BLYP predicts that a slab cut parallel to the (001) plane of VP$_{4}$ (with a thickness of about 8 Å) (remark: doubtful: this method may have relaxed the cell to another structure than the given one) has a DOS within ~0.2 eV of E$_{F}$ of 0.580 states/eV per atom.
OFR2 gives Hf substituting for Mo in A15 Mo3Si (space group Pm-3n) (16.7% Hf) a DOS within ~0.4 eV of E$_{F}$ of 0.460 states/eV per atom.